Sn2Zn13Pt20Mg5 (No. 1) (dopants far apart) was studied in r²SCAN, where its shortest Sn–Sn distance equals 4.583 angstrom.

Within HSE06, Al6NiCu3 (No. 38) is found to have a calculated E_gap of 0.0 eV.

As measured, bulk ZnTe (sphalerite, F-43m) has a band gap of 2.2 eV. Within r²SCAN, the (110) zinc telluride surface (No. 216) (8.6-Å-thick slab) is found to have a calculated E_gap of 2.3 eV.

A substitutional P impurity at the Si site (site 5 of 6) in Sn2Ge2Si3 (No. 1) (1-in-12 replacement) was studied in rev-vdW-DF2, where its calculated E_gap (HOMO-LUMO) equals 0.000 eV.

Within r²SCAN, Hg2Cs2Br2I3Cl (No. 6) is found to have a theoretical density of 4.546 g/cm3, a mean nearest-neighbor separation of 2.824 angstrom, a cell length a of 8.072 angstrom, a cell length b of 6.787 angstrom, a c-axis lattice parameter of 8.739 angstrom and a β (conventional cell) of 108.5 deg.

HfPdNi (I4mm) was studied in LDA, where its density of electronic states g(E) within roughly 0.2 eV on either side of the Fermi level equals 0.704 states/eV per atom and its average band velocity magnitude at EF equals 3.557 10⁵ m/s.

the (010) Ag2Cr2SbS6 surface (No. 12) (16.1-Å-thick slab) was studied in TM, where its net magnetization equals 0.5 μB per atom.

A substitutional Ti impurity at the Al site (site 4 of 5) in Al5In3P8 (No. 160) (1-in-20 replacement) was studied in LDA (remark: doubtful: it includes the strain energy of another functional's geometry), where its ΔE_sub equals 1.0 eV.